Calculated properties

Crystal & Space group & Case & Functional & Remark & Result \\
\hline
near-interface In_Hf in an a-HfO2/a-In3GaZn2O8 stack & - & 5.7 Å into the amorphous HfO2 from interface 1, at a site bonded to 6 O, Fermi level at the VBM of amorphous In3GaZn2O8, against tetragonal In and hcp Hf & HSE06 & one site in one model; a hybrid's energy for a metal is a doubtful reference; not checked against measurements & defect formation energy in charge state 0 8.65 eV; defect formation energy in charge state -1 8.40 eV \\
stibnite Sb2S3 & Pnma & La on Sb's site, on the 4c site with 6 S neighbours at a mean 2.84 Å & r²SCAN+rVV10 with HSE06 band edges & a lower state may be missing; a charge may not be stable; a further charge may be stable & lowest stable charge state q -2 e \\
the reaction SiHI2* → SiI2* + H* on Si-terminated Mo3Si(110) precovered with 14.8 N per nm² & - & 1.35 nm² cell & rev-vdW-DF2 & not checked against measurements; the surface itself rearranges; the layer rearranges into a lower form than its reference; the layer has a lower arrangement that the search missed; may include a further rebuilding of the surface; the products may have a lower form, or attract & reaction energy for separately adsorbed reactants and products 0.40 eV \\
gas-phase reaction CoCp(CO) + Si(OOH)(OSiH3)3 → CoH(OOSi(OSiH3)3)Cp(CO) & - & second reactant: a molecular model of a hydroperoxide; surface modeled: silica & transition-state theory with Eckart tunneling on PW6B95-D3(BJ)//ωB97X-D3(BJ) & not checked against measurements; needs a change of spin, so may be far slower & log10 of the singlet-channel high-pressure limiting rate coefficient in cm³ molecule⁻¹ s⁻¹ at 100 °C -27.5; log10 of the singlet-channel high-pressure limiting rate coefficient in cm³ molecule⁻¹ s⁻¹ at 200 °C -25.5; log10 of the singlet-channel high-pressure limiting rate coefficient in cm³ molecule⁻¹ s⁻¹ at 300 °C -24.2; log10 of the singlet-channel high-pressure limiting rate coefficient in cm³ molecule⁻¹ s⁻¹ at 400 °C -23.3 \\
wurtzite gallium nitride & P6_3mc & germanium at the gallium position paired with interstitial nitrogen, net spin 2 μB at charge +2 and 1 μB at charge +1 & DD-r²SCAN & the pair isn't bound at some charges; from an extrapolated curve; such barriers missed their lab check, and real ones can be far lower & classical barrier for electron capture at charge state +2 (configuration-coordinate diagram) 0.55 eV \\
wet-etch step in which HF in water breaks the Si-O bond of the SiO2 cluster model Si(OH)2F-OSi(OH)3 & - & 2 further explicit waters, etchant at 1 mol/L, associative path & DLPNO-CCSD(T)/CBS//B3LYP-D4 plus ωB97M-V/SMD solvation & this method missed its lab check & Gibbs free energy of association of the separated reactants into the reactant complex at 25 °C 25.1 kJ mol⁻¹; activation free energy ΔG‡ from the isolated reactants to TS1 at 25 °C (H transfer with formation of the Si-F bond) 53.3 kJ mol⁻¹; free energy of intermediate 1 (adduct) at 25 °C with respect to the separated reactants 38.3 kJ mol⁻¹; ΔG(separated reactants → TS2) at 25 °C (H transfer) 47.4 kJ mol⁻¹; Gibbs free energy of the second intermediate (adduct) relative to the separated reactants at 25 °C 37.5 kJ mol⁻¹; Gibbs free energy of TS3 (Si-O bond cleavage) relative to the separated reactants at 25 °C 42.1 kJ mol⁻¹ \\
WCl5 adsorption on clean P6_3mc ZnO(10-10) & - & coverage 0.75 per nm², intact & r²SCAN+rVV10 & not checked against measurements; a bond of the surface opens & adsorption energy E_ads (negative = exothermic) -3.77 eV \\
Al(CH3)2Cl adsorbed on Al-terminated RuAl(100) precovered with 2.5 acac per nm² & - & 1.61 nm² cell, acac: acetylacetonate & RPBE//rev-vdW-DF2 & the same calculation in rev-vdW-DF2 missed its lab check on clean surfaces & E_ads (negative if bound) -0.14 eV \\
InF3 (01-12) surface & - & ligand transfer F* + TiCl4 → Cl* + TiFCl3, which hands Cl to a top In atom (originally bonded to 6 F; already with 2 Cl in place of as many F), 1.17 nm² cell & RPBE//r²SCAN+rVV10 & not checked against measurements; the ligand ends on another atom & net reaction energy including product desorption, relative to the separated reactants -0.08 eV \\
luzonite AlAs4Ga3 & - & copper interstitial, an ordered alloy, with the pure elements as reservoirs & rev-vdW-DF2 with HSE06 band edges & a lower state may be missing; not checked against measurements & midgap formation energy 1.59 eV; lowest-formation-energy charge state at midgap 1 e \\
α-quartz SiO2 & P3221 & Sn on Si's site next to interstitial Li, charge 0, spin 1/2, about C1 symmetry, nucleus: O with 1 Si at 1.60 Å, 1 Li at 1.83 Å and 1 Sn at 2.11 Å, 2.11 Å from the atom with the most spin & HSE06 & - & smallest-magnitude principal value of the ¹⁷O hyperfine tensor -103 MHz; oxygen-17 hyperfine interaction tensor eigenvalue with the middle absolute value -104 MHz; largest-magnitude principal value of the ¹⁷O hyperfine tensor -183 MHz; core-polarisation term of the isotropic ¹⁷O HFCC 20.2 MHz \\
clean Ru(0001) surface & - & band of the symmetric W-F stretch of F bonded to Ru and W (one mode per cell) at the reacting site after the step WF5* → WF4* + F* (earlier: WF6 dissociates at its bond to F), 1.0 nm² cell & rev-vdW-DF2 & not checked against measurements; the product may have lower forms & out-of-plane IR intensity per cell 1.4 km/mol \\
PtSe2/Ga2S3 heterobilayer with polar α-In2Se3-type Ga2S3 & - & 1×1 on 1×1 cells, the polar layer strained to fit, the polar layer's dipole away from PtSe2, which lies on its sixfold side & rev-vdW-DF2 & not checked against measurements; sensitive to the choice of valence shells & binding energy per area between adjacent layers 19.87 meV/Å²; vertical separation between the closest atomic planes of neighboring layers 2.780 Å \\
reaction 26 HfSi(s) + Hf(N(CH3)2)3Cp(g) → 13 HfSi2(s) + 11 HfC(s) + 3 HfN(s) + 23/2 H2(g) & - & - & optB88-vdW//rev-vdW-DF2 & this method missed its lab check, putting depositions too far uphill & reaction energy from total electronic energies -10.23 eV; ΔG_rxn (200 °C, each gas at 1 bar) -18.73 eV; ΔG_rxn (300 °C, each gas at 1 bar) -19.89 eV; ΔG_rxn (400 °C, each gas at 1 bar) -21.10 eV \\
aqueous oxidation of the Ge-Ge bond of Ge(OGeH3)2(GeH3)-GeH3 (a cluster model of germanium under its native oxide) by peracetic acid & - & 3 further explicit waters, etchant at 1 mol/L, multistep oxidation & ωB97M-V/C-PCM//B3LYP-D4 & this method missed its lab check; probably too high, as this functional overestimates saddles with a long O-O bond; ωB97M-V's barriers for Ge and SiGe are far above those from measured etch rates & activation free energy at 25 °C (largest rise from the reactants or any earlier minimum) 98.8 kJ mol⁻¹; log10 k (Eyring, per bond, k in s⁻¹, 25 °C, 1 M etchant) -4.5 \\
reaction Pt(CH2CHCH2)2* → Pt(CH2CHCH2)* + CH2CHCH2* on Si-terminated PtSi(011) (axes b < a < c) precovered with 2.5 H per nm² & - & 1.58 nm² cell & rev-vdW-DF2 & the saddle is mainly another motion than the bond's breaking & TS Pt···C distance (bond cleavage) 3.16 Å; abs(ν_imag) at the TS, rigid slab 69 cm⁻¹; net charge on the adsorbate at the saddle point (Bader partitioning) -1.52 e; ΔE_ZPE‡ for the forward reaction -0.04 eV \\
MgO & Fm-3m & Mn on Mg's site, net spin 4 μB at charge +1 and 5 μB at charge 0 & HISS & such values missed their lab check & reorganisation energy λ for q = +1, starting at the q = 0 equilibrium geometry 1.75 eV; Huang–Rhys factor in charge state +1, starting from the geometry of charge state 0 25; effective harmonic phonon energy of the q = +1 potential energy curve in the +1/0 configuration coordinate diagram 67 meV; reorganisation energy λ for q = 0, starting at the q = +1 equilibrium geometry 1.96 eV; Huang–Rhys factor in charge state 0, starting from the geometry of charge state +1 28; effective harmonic phonon energy of the q = 0 potential energy curve in the +1/0 configuration coordinate diagram 66 meV \\
sinoite (disilicon dinitride oxide) & - & arsenic at the nitrogen position & DD-RSH-CAM & the carriers may be the host's own; a charge may not be stable; the host's gap may be too wide & ε(2+/4+) − E_v 0.57 eV; E_c − ε(2+/4+) 7.56 eV \\
amorphous InGaZnO4 of low density (5.53 g/cm³) & - & O atom (neighbours Ga at 1.89 Å (which has 4 O), In at 2.06 Å (5 O), In at 2.16 Å (6 O)), defect-free, quenched sample 6, 1 eV broadening, energy scale calibrated to ZnO's measured peak & r²SCAN with a full core hole & such values missed their lab check; a learned potential made the glass & X-ray absorption onset E_onset at the O K edge (0.25 Mb criterion) 531.71 eV; absorption-weighted mean photon energy ⟨E⟩ at the O K edge from 528 to 548 eV 538.34 eV; oxygen K-edge absorption peak energy (1st of 2 peaks) 533.4 eV; O K-edge absorption peak energy (2nd of 2 peaks) 536.7 eV \\
initially bare Si0.5Ge0.5(100), with buckled dimers (p(2×2)), after adsorbing 9.8 H per nm² & - & 1.23 nm² cell & r²SCAN+rVV10 & a rebuilt layer, which a real surface needn't reach; one random arrangement of the alloy; this method missed its lab check on level shifts & E_VBM − E_vac for the upper half of the slab -5.06 eV; conduction band edge of the slab's upper half on the absolute (vacuum) scale -3.52 eV \\
zinc-blende indium phosphide & - & bismuth at the phosphorus position, neutral & r²SCAN + T-matrix & not checked against measurements & f_res,min from the phonon scattering phase shifts, sharp or broad resonance 1.3 THz \\
tetragonal ditantalum silicide & I4/mcm & unsupported (101) film with a thickness of 1.76 nm, made, 27 atomic layers, both faces Ta-terminated and cut 0.34 Å above the next Si layer, 300 K, current along [1-1-1] & RPBE on rescaled r²SCAN geometries & not checked against measurements & width-normalized ballistic conductance at ΔE_F = -0.2 eV 5.75 G₀/nm; width-normalized ballistic conductance at ΔE_F = -0.1 eV 5.31 G₀/nm; width-normalized ballistic conductance at ΔE_F = +0.1 eV 5.55 G₀/nm; width-normalized ballistic conductance at ΔE_F = +0.2 eV 6.61 G₀/nm \\
monoclinic hafnium oxide & - & fluorine at the oxygen position paired with strontium at the hafnium position, charge 0, spin 1/2, on the O site with 3 Hf at a mean 2.08 Å, about C1 symmetry, nucleus: F with 2 Hf at 2.07 to 2.20 Å and 1 Sr at 2.30 Å, part of the defect, 3.09 Å from the atom with the most spin & r²SCAN on HSE06 geometries & this charge is never the stable one; in a test radical the isotropic part was over 25% off the all-electron value & isotropic ¹⁹F hyperfine coupling constant -0.49 MHz; anisotropic ¹⁹F hyperfine constant b (A∥ = a + 2b) 1.63 MHz \\
gaseous Co(CF3)(CO)2 & - & name: dicarbonyl(trifluoromethyl)cobalt & ωB97M-V//ωB97X-D3(BJ) & not checked against measurements; a ground state's spin is unsure & electron affinity (adiabatic) 1.80 eV \\
amorphous Si3N4 slab with 4.3 F/nm² and 4.3 NH/nm² on its surface & - & C atom (bonded to 2 H, O and C) of intact adsorbed EtOH, coverage 0.86 per nm² & PBEsol ΔSCF on r²SCAN+rVV10 geometries & its lab check passed, but had no case like this; one small patch, and a learned potential made the glass; the surface is metastable, as it has a lower form & BE(C 1s) relative to E_vac of the surface prior to adsorption (single-line experimental calibration) 292.13 eV \\
a-Ga-Zn-O (cation ratio Ga:Zn = 1:5) & - & Zn atom (bonded to 4 O at 1.94 to 2.07 Å) (the lower in coupling of 2 such), defect-free, quenched sample 4 & LAK on r²SCAN geometries & such values missed their lab check; a learned potential made the glass & ⁶⁷Zn quadrupole coupling C_Q (eQV_zz/h) 13.6 MHz \\
a-Ga-Zn-O (cation ratio Ga:Zn = 1:2) & - & O atom (bonded to 2 Ga and 2 Zn; 3.55 Å from the defect) at an O vacancy (charge 0; the missing O was bonded to 4 Zn; nearest metals Zn at 1.4 Å, Zn at 1.4 Å, Zn at 1.7 Å, Zn at 3.1 Å and Zn at 3.4 Å) & r2SCAN & such values missed their lab check; a learned potential made the glass & ¹⁷O C_Q -3.64 MHz; asymmetry parameter η of the electric field gradient tensor 0.27 \\
tetragonal rutile tin dioxide & - & indium at the tin position, charge +1, spin 1, about C2v symmetry, nucleus: In with 6 O at 2.06 to 2.31 Å, part of the defect, 2.3 Å from the atom with the most spin & r²SCAN on HSE06 geometries & - & NQCC of ¹¹⁵In 204 MHz; net unpaired spin inside the atomic Voronoi polyhedron -0.010 electrons \\
ionizing electron–NbCl4(NCO) collision in the gas phase that yields the NbCl4 cation, a neutral NCO fragment and 2 free electrons & - & - & CCSD(T)//ωB97X-D3(BJ) & not checked against measurements; some of this molecule's thresholds have a large triples correction & thermodynamic threshold (T = 0 K) 10.96 eV \\
the reaction CF2C(O)CHC(CF3)O* → CF2C(O)CC(CF3)O* + H* on Al/Cu-terminated η2-CuAl(001) (axes b < c < a) & - & - & rev-vdW-DF2 & this method missed its lab check & forward activation barrier from the adsorbed reactant 1.71 eV \\
a-In-Zn-O (cation ratio In:Zn = 5:1) & - & In atom (with a share of the trapped electrons; neighbours O at 2.18, 2.25, 2.28, 2.30 and 2.41 Å; nearest metal In at 3.14 Å; 1.65 Å from the defect) at an O vacancy (charge 0; the missing O was bonded to 3 In; nearest metals In at 1.7 Å, In at 1.8 Å, In at 2.1 Å, In at 3.5 Å and In at 3.8 Å) & r2SCAN & not checked against measurements; a learned potential made the glass; it may ionize in a larger cell; with the core hole its sign may differ & initial-state chemical shift of the In 1s binding energy from its mean in the defect-free film 0.65 eV; initial-state ΔBE(In 1s) vs. the same atom without the defect 0.47 eV \\
amorphous oxide with a metal composition of In:Ga:Zn = 3:1:1 & - & O atom (neighbours In at 2.01 Å (which has 4 O), In at 2.14 Å (5 O), In at 2.24 Å (6 O); 2.52 Å from the defect) at an O vacancy (charge 0; the missing O was bonded to 2 In and 1 Ga; nearest metals In at 1.6 Å, Ga at 1.7 Å, In at 2.2 Å, In at 3.1 Å and Zn at 3.5 Å) & r2SCAN & not checked against measurements; a learned potential made the glass; with the core hole its sign may differ & initial-state chemical shift of the O 1s binding energy from its mean in the defect-free film 0.22 eV; initial-state ΔBE(O 1s) vs. the same atom without the defect 0.53 eV \\